Simulation summary

compound, symmetry, theory, remark, energy of mixing from SiO2 and SnO2 in the P6322 structure [meV/atom]
Sn3SiO8, P3, LDA, doubtful: it includes the strain energy of another functional's geometry, 6.814